{"formula": "Pt3P2", "sg": "P-4m2", "case": "on the lattice of Rh3P2", "xc": "HSEsol", "near-Fermi-level density of states (DOS, window half-width ≈ 0.2 eV) [states/eV per atom]": 0.333}
{"formula": "V3InO6", "sg": "R3", "xc": "HISS", "mean atomic volume [Å3/atom]": 10.6}